According to PET-OMat-S+D3(BJ) (machine-learned potential), Nb2AsP [Pc] has an atomic volume of 16 A^3/atom.

According to PET-OMat-S (machine-learned potential), neutral interstitial nitrogen in trigonal GaAl$_2$N$_3$ [P-3m1] (24-atom supercell, elemental reference states) has a formation enthalpy of 4.3 eV.

According to GGA-PBE, the (110) surface of zinc-blende AlAs [F-43m] (10.1 Å film) has an ionization potential (IP) of 5.3 eV. Experimentally, AlAs (F-43m) has an ionisation energy of 6 eV.

At the r2SCAN+rVV10 level, a neutral vacancy on the nickel sublattice in orthorhombic NiCu$_2$ [Immm] (supercell of 27 atoms) (remark: doubtful) shows a density of states within about 0.4 eV of the Fermi energy of 0.731 states/eV per atom.